Simulation summary

Formula  System  Functional  Remark  Result
OCH3-terminated α-cristobalite SiO2(101) (4.9 OCH3/nm²)  reaction Mo(CO)6 → Mo(CO)5* + CO, supercell area of 1.63 nm²  rev-vdW-DF2//r2SCAN+rVV10  not checked against measurements  reaction energy before product desorption, relative to the separated reactants 0.82 eV; E(separated products) − E(separated reactants) 0.87 eV; desorption energy of the gaseous by-product 0.05 eV
amorphous MoO3 with 4.1 OH per nm² (a model of molybdenum's native oxide)  reaction Ru(tmm)(CO)3 → Ru(tmm)(CO)2* + CO (Ru(tmm)(CO)3 = tricarbonyl(trimethylenemethane)ruthenium), 1.46 nm² cell, gas at 10 Pa  transition-state theory on r2SCAN+rVV10  this method missed its lab check on sticking probabilities; an approximate top, which may be no true saddle; its electronic state is in doubt; one patch of a glass that a learned potential made  log10 of the first-order pre-exponential factor for reaction of the adsorbed species in s⁻¹ at 250 °C 13.8; log10 of the first-order rate constant for reaction of the adsorbed species, in s⁻¹, at 250 °C -1.1
hydroxylated monoclinic ZrO2(-111), with 4.5 bridging OH per nm², carrying the product of O-H* + Ru(EtCp)(dmpd) → O-Ru(EtCp)* + Hdmpd  reaction Ru(EtCp)* + H2 → RuH* + EtCpH, supercell area of 1.33 nm²  HSE06-D3(BJ)//r2SCAN+rVV10  not checked against measurements  E(separated products) − E(separated reactants) 2.80 eV
bare TiN(100) surface  reaction [C8H18O3P]* + Mo(CO)6 → [C8H18O3P]Mo(CO)5* + CO at a full inhibitor layer of octylphosphonic acid (bound by OctPO3H2 → PC8H18O3* + ½ H2; 5.0 per nm²), surface cell area 1.78 nm², p = 10 Pa  transition-state theory on rev-vdW-DF2//r2SCAN+rVV10  not checked against measurements; from a constrained structure, not a true saddle; with estimated vibrations  log10 of the reactive sticking coefficient at 250 °C -42.9
bare W(110) surface  reaction [C4H9S]* + Hf(OiPr)4 → OiPr* + [C4H9S]Hf(OiPr)3 (Hf(OiPr)4 = tetraisopropoxohafnium) at a full inhibitor layer of butanethiol (bound by BuSH → C4H9S* + ½ H2; 6.1 per nm²), surface cell area 1.48 nm², p = 10 Pa  transition-state theory on r2SCAN+rVV10  not checked against measurements; a surface atom is drawn up, over an unknown barrier; an inhibitor lifts off the surface, over an unknown barrier; from a constrained structure, not a true saddle; with estimated vibrations  log10 of the first-order pre-exponential factor for reaction of the adsorbed species in s⁻¹ at 250 °C 10.3; log10 of the first-order rate constant for reaction of the adsorbed species, in s⁻¹, at 250 °C -82.6
AlN(0001), with NH2 on three in four of the top Al atoms and NH3 on the rest, carrying the product of Mo(C6H6)2 → Mo(C6H6)* + C6H6  reaction Mo(C6H6)* + H2 → Mo(H2)* + C6H6 (with the co-reactant's H-H bond parted), 1.00 nm² cell  r2SCAN+rVV10  not checked against measurements; its electronic state is in doubt; the polar slab has an unscreened field; the precursor's own reaction is doubtful  E(separated products) − E(separated reactants) 1.56 eV
amorphous Si3N4 with 4.3 NH2 and 4.3 NH per nm²  reaction N-H* + MoCp2H2 → N-MoH2(C5H5)* + CpH (MoCp2H2 = bis(cyclopentadienyl)dihydridomolybdenum) at a full inhibitor layer of acetic acid (bound by AcOH + NH2* → C2H3O2* + NH3; 4.3 per nm²), less one molecule per cell,, 1.16 nm² cell  r2SCAN+rVV10  not checked against measurements; its edge-sharing tetrahedra may be unusually reactive; one patch of a glass that a learned potential made; the slab has a lower form  transition-state energy referenced to the reactants at infinite separation 2.69 eV; activation barrier from the adsorbed state 3.56 eV; change in transition-state energy on inhibition, inhibited minus uninhibited, most favourable site on each surface 1.29 eV; reaction energy before product desorption, relative to the separated reactants 2.01 eV; E(separated products) − E(separated reactants) 2.38 eV
bare Ru(0001) surface  tetrakis(dimethylamido)hafnium adsorbed on a full inhibitor layer of butyl(dimethylamino)dimethylsilane (bound by SiMe2(nBu)(NMe2) → SiC8H20N* + ½ H2; 1.9 per nm²), less one molecule per cell,, supercell area of 1.57 nm²  transition-state theory on optB88-vdW//r2SCAN+rVV10  not checked against measurements; the inhibitors move aside, over an unknown barrier; with estimated vibrations  Arrhenius activation energy of molecular desorption at 250 °C 2.07 eV; log10 of the molecular desorption rate constant in s⁻¹ at 150 °C -1.2; log10 of the molecular desorption rate constant in s⁻¹ at 250 °C 3.6; log10 of the molecular desorption rate constant in s⁻¹ at 350 °C 6.8
bare Cu(100)  reaction Hf(NMe2)4 → Hf(NMe2)3* + NMe2* (Hf(NMe2)4 = tetrakis(dimethylamido)hafnium) at a full inhibitor layer of butanethiol (bound by BuSH → C4H9S* + ½ H2; 5.9 per nm²), less one molecule per cell,, 1.01 nm² cell, gas at 10 Pa  transition-state theory on optB88-vdW//r2SCAN+rVV10  not checked against measurements; a surface atom is drawn up, over an unknown barrier; from a constrained structure, not a true saddle; its electronic state is in doubt; the final products' energy is unknown; the reference layer relaxed to a lower form; with estimated vibrations  log10(net TOF / s⁻¹) at 150 °C, without competing reactions -43.2; log10(net TOF / s⁻¹) at 250 °C, without competing reactions -36.0; log10(net TOF / s⁻¹) at 350 °C, without competing reactions -31.0
Mo(110) with a (2×1) overlayer of 0.5 ML O in threefold hollow sites  reaction HfCp(NMe2)3 → Hf(NMe2)3* + C5H5* (HfCp(NMe2)3 = (cyclopentadienyl)tris(dimethylamido)hafnium), surface cell area 1.12 nm², p = 10 Pa  transition-state theory on optB88-vdW//r2SCAN+rVV10  r2SCAN+rVV10 missed its lab check on sticking probabilities; a higher saddle may lie on the way; crowded by its periodic images; the product can fall back, so it assumes a further step that takes 1 s; the saddle may be that of another motion; with estimated vibrations  log10(net TOF / s⁻¹) at 150 °C, without competing reactions 1.8; log10(net TOF / s⁻¹) at 250 °C, without competing reactions 0.8; log10(net TOF / s⁻¹) at 350 °C, without competing reactions -0.1; log10(net TOF / s⁻¹) at 450 °C, without competing reactions -1.7
amorphous Al2O3 surface bearing 7.2 OH groups per nm²  reaction O-H* + MoCl5 → O-MoCl4* + HCl at a full inhibitor layer of pinacolborane (bound by HBpin + H* → BC6H12O2* + H2; 2.7 per nm²), less one molecule per cell,, surface cell area 1.11 nm², p = 10 Pa  transition-state theory on optB88-vdW//r2SCAN+rVV10  not checked against measurements; one patch of a glass that a learned potential made; the slab has a lower form; with estimated vibrations  log10(net TOF / s⁻¹) at 250 °C, without competing reactions 0.5; log10(net TOF / s⁻¹) at 400 °C, without competing reactions -0.1; log10(net TOF / s⁻¹) at 550 °C, without competing reactions -0.4
Si(100)-(2×1), with one NH2 and one H on each dimer, and every NH2 on the same side of the row  RuO4 adsorbed, 1.18 nm² cell  r2SCAN+rVV10  a lower, reacted state exists; an electron probably moves on adsorption  nearest-neighbour distance from the molecule's O to surface H 2.18 Å
amorphous HfO2 surface bearing 6.7 OH groups per nm²  reaction O-H* + HfCl4 → O-HfCl3* + HCl at a full inhibitor layer of butanoic acid (bound by nPrCOOH + OH* → C4H7O2* + H2O; 5.0 per nm²), surface cell area 1.19 nm², p = 10 Pa  transition-state theory on r2SCAN+rVV10  not checked against measurements; a lower path may exist; from a constrained structure, not a true saddle; one patch of a glass that a learned potential made; with estimated vibrations  log10 of the first-order pre-exponential factor for reaction of the adsorbed species in s⁻¹ at 250 °C 11.4; log10 of the first-order rate constant for reaction of the adsorbed species, in s⁻¹, at 250 °C -16.7
wurtzite CoO(0001) with 5.7 bridging OH per nm² (a model of cobalt's native oxide), carrying the product of Ru(dmbd)(CO)3 → Ru(dmbd)(CO)2* + CO  reaction Ru(dmbd)(CO)2* + H2 → RuH(CO)2(dmbd·H)*, 1.40 nm² cell, gas at 10 Pa  transition-state theory on r2SCAN+rVV10  not checked against measurements; the product can fall back, so it assumes a further step that takes 1 s  log10(net TOF / s⁻¹) at 150 °C, without competing reactions -13.7; log10(net TOF / s⁻¹) at 250 °C, without competing reactions -10.6; log10(net TOF / s⁻¹) at 350 °C, without competing reactions -9.6; log10(net TOF / s⁻¹) at 450 °C, without competing reactions -9.7
bare TiN(100) versus amorphous SiO2 with 4.1 OH per nm²  initial uptake of (cyclopentadienyl)tris(dimethylamido)zirconium with no inhibitor, precursor at 10 Pa  transition-state theory on optB88-vdW//r2SCAN+rVV10 (no better than guessing on published processes)  r2SCAN+rVV10 missed its lab check on sticking probabilities; first steps on ideal surfaces, not a film's selectivity; one patch of a glass that a learned potential made; the slab has a lower form; this approach missed its lab check on selectivity; uptake on SiO2 may be too high; uptake on TiN(100) may be too high  decades of uptake selectivity, TiN(100) over SiO2, at 150 °C 0.0; decades of uptake selectivity, TiN(100) over SiO2, at 250 °C 0.0; decades of uptake selectivity, TiN(100) over SiO2, at 350 °C -1.2
Si0.5Ge0.5(100)-(2×1), with one Cl on each dimer atom  Si3H8 adsorbed, 1.22 nm² cell  ωB97M-V//r2SCAN+rVV10  not checked against measurements; one random arrangement of the alloy  energy change on adsorption of the intact molecule (negative if bound) -0.39 eV
amorphous Ta2O5 with 4.7 OH per nm² after the reaction O-H* + Mo(PhEt)2 → O-Mo(PhEt)(PhEt·H)*  reaction Mo(PhEt)(PhEt·H)* + H2 → MoH(PhEt)* + PhEt·H2, supercell area of 1.27 nm²  optB88-vdW//r2SCAN+rVV10  not checked against measurements; a lower path may exist; a structure isn't fully relaxed; one patch of a glass that a learned potential made; the precursor's own reaction is doubtful; the reference surface isn't in its lowest form; the saddle may be that of another motion; the slab has a lower form; the surface rearranged as it relaxed  transition-state energy referenced to the reactants at infinite separation 0.76 eV
amorphous TiO2 surface bearing 4.1 OH groups per nm²  tetrakis(dimethylamido)titanium adsorbed on a full inhibitor layer of acetylacetone (enol) (bound by Hacac + OH* → C5H7O2* + H2O; 2.0 per nm²), supercell area of 1.46 nm²  r2SCAN+rVV10  one patch of a glass that a learned potential made  d_min(Ti_molecule–H_inhibitor) 3.06 Å; Ti height of the precursor above the pristine layer's top heavy atom 0.2 Å; net QTAIM (Bader) charge of the adsorbed species 0.03 e
OH-terminated disordered RuO2 layer on Ru(0001) at 3.8 OH/nm², modelling native ruthenium oxide  3-hexyne adsorbed, surface cell area 1.57 nm², p = 10 Pa  transition-state theory on optB88-vdW//r2SCAN+rVV10  not checked against measurements; its electronic state is in doubt; one patch of a glass that a learned potential made  log₁₀ of the equilibrium fractional surface coverage of the undissociated molecule at 250 °C, reactions excluded -3.5
hydroxylated hexagonal La2O3(0001), with 10.0 OH per nm²  tetrakis(dimethylamido)hafnium adsorbed on a full inhibitor layer of butanethiol (bound by BuSH + OH* → C4H9S* + H2O; 5.8 per nm²), less one molecule per cell,, 1.20 nm² cell  HSE06-D3(BJ)//r2SCAN+rVV10  not checked against measurements; the slab has a lower form; the surface has many forms, and lower ones may exist  energy change on adsorption of the intact molecule (negative if bound) -0.74 eV